compound & case & method & remark & molecular adsorption energy (negative if bound) [eV] \\
\hline
bare Cu(111) & bis(hexafluoroacetylacetonato)copper adsorbed, 1.48 nm² cell & optB88-vdW//r2SCAN+rVV10 & not checked against measurements; a lower, reacted state exists; the adsorbed molecule has a nearly broken bond & -1.80 \\
bare Ru(0001) & bis(ethylcyclopentadienyl)ruthenium adsorbed on a full inhibitor layer of methanesulfonic acid (bound by MeSO3H → CH3SO3* + ½ H2; 5.7 per nm²), less one molecule per cell,, 1.57 nm² cell & rev-vdW-DF2//r2SCAN+rVV10 & not checked against measurements & -0.71 \\
amorphous SiO2 with 4.1 OH per nm² & MoO2Cl2 adsorbed on a full inhibitor layer of butyl(dimethylamino)dimethylsilane (bound by SiMe2(nBu)(NMe2) + H* → SiC6H15* + C2H7N; 2.1 per nm²), less one molecule per cell,, 1.45 nm² cell & HSE06-D3(BJ)//r2SCAN+rVV10 & not checked against measurements; one patch of a glass that a learned potential made; the slab has a lower form & -0.79 \\
bare W(110) slab & bis(ethylcyclopentadienyl)ruthenium adsorbed on a full inhibitor layer of butanethiol (bound by BuSH → C4H9* + S* + ½ H2; 2.7 per nm²), slab cell with a surface area of 1.48 nm² & optB88-vdW//r2SCAN+rVV10 & not checked against measurements & -1.12 \\
bare Mo(110) slab & H2O adsorbed on a full inhibitor layer of bis(dimethylamino)dimethylsilane (bound by SiMe2(NMe2)2 → SiC6H17N2* + ½ H2; 2.0 per nm²), slab cell with a surface area of 1.54 nm² & RPBE//r2SCAN+rVV10 & r2SCAN+rVV10 missed its lab check on layers' densities and losses; includes a rearrangement of the surface & 0.35 \\
pristine (100) surface of TiN & tris(dimethylamino)(methyl)silane adsorbed, slab cell with a surface area of 1.16 nm² & rev-vdW-DF2//r2SCAN+rVV10 & not checked against measurements & -1.00 \\
a-Si$_3$N$_4$ with 4.3 NH$_2$/nm² and 4.3 NH/nm² & dichlorobis(cyclopentadienyl)hafnium adsorbed on a full inhibitor layer of acetic acid (bound by AcOH + NH2* → C2H3O2* + NH3; 4.3 per nm²), less one molecule per cell,, slab cell with a surface area of 1.16 nm² & ωB97M-V//r2SCAN+rVV10 & not checked against measurements; one patch of a glass that a learned potential made; the slab has a lower form & -1.20 \\
amorphous HfO$_2$ surface bearing 6.7 OH groups per nm² & trichloro(cyclopentadienyl)hafnium adsorbed on a full inhibitor layer of (dimethylamino)trimethylsilane (bound by SiMe3(NMe2) + H* → SiC3H9* + C2H7N; 2.5 per nm²), less one molecule per cell,, slab cell with a surface area of 1.19 nm² & rev-vdW-DF2//r2SCAN+rVV10 & not checked against measurements; includes a rearrangement of the surface; one patch of a glass that a learned potential made & -0.96 \\